- beta-Ga2O3 [C2/m], interstitial N, net spin 1 μB at charge 0 and 0 μB at charge -1, in a metastable form at charge 0: HISS (remark: the carrier changes its orbital on the way; such barriers missed their lab check, and real ones can be far lower) Eb,n (classical, CC diagram, q = 0 before capture) 0.01 eV, Marcus activation energy for electron capture by the defect in charge state 0 0.03 eV
- CH3NCH* → CH3N* + CH* on W(110): rev-vdW-DF2 breaking C-N bond distance at the TS 2.00 angstrom, magnitude of the imaginary vibrational wavenumber at the saddle point, slab kept rigid 444 1/cm, net adsorbate charge at the transition state from Bader analysis -1.39 e, ΔZPE‡ (forward) -0.07 eV
- gaseous TiCl(OMe)2, name: chlorodimethoxotitanium: r2SCAN-D4//ωB97X-D3(BJ) (remark: not checked against measurements) vertical IE 7.31 eV, adiabatic ionisation energy 7.09 eV, EA_vert 0.25 eV
- alpha-germanium telluride, rhenium atom occupying a germanium lattice site (Re_Ge): r2SCAN+rVV10 (remark: the spin is unsure) on-site magnetic moment of Re in the 0 charge state, integrated over the PAW sphere 0.83 μ_B